Calculations on TiCu2Al in P63/mmc with DFT (PBEsol) yield a lowest optical phonon at the zone centre (negative if imaginary) of 113.3 cm⁻¹. With DFT (r2SCAN), we obtain for Nb replacing Pu in SrPuO$_4$ in R$\bar{3}$m (sublattice concentration 1/4) a net spin moment of the cell of 5 μB and a largest spin moment on one atom of 2.573 μB. With DFT (PBEsol), we obtain for Sr3RuC4 in C2/m (remark: without LO-TO splitting) a highest zone-center phonon of 1667 cm-1. Calculations on a neutral Mg-on-Na antisite defect (Mg<sub>Na</sub>) in KNaMg<sub>2</sub>Bi<sub>2</sub> in #99 (periodic cell with 24 atoms) with MS0 (remark: doubtful) yield a net spin moment of the cell of 0.150 μB and a largest spin moment on one atom of 0.013 μB. Calculations on the (10-10) Pb<sub>2</sub>SnS<sub>2</sub>Te surface in #164 (thickness t = 7.4 Å) with DFT (PBEsol) yield a surface energy of 0.30 J/m2. Calculations on Se substituting for S (Se<sub>S</sub>) (site 4 of 8) in Ta<sub>2</sub>WSnS<sub>8</sub> in #1 (on 1 of 16 sublattice sites) with hybrid DFT (HSE06) (remark: doubtful: it includes the strain energy of another functional's geometry) yield a substitution energy of 0.25 eV. Calculations on Al substituting for Zn (Al<sub>Zn</sub>) in Ti<sub>2</sub>Ir<sub>2</sub>Co<sub>2</sub>ZnGa in #115 (on 1 of 4 sublattice sites) with PBEsol+DMFT yield a largest lasting moment of a d shell in the paramagnet of 0.565 μB and a largest instantaneous moment of a d shell of 1.554 μB. Calculations on PtAg in #166 with HSEsol yield a density of states within about 0.2 eV of the Fermi level of 0.425 states/eV per atom and a mean Fermi velocity of 8.242 10⁵ m/s.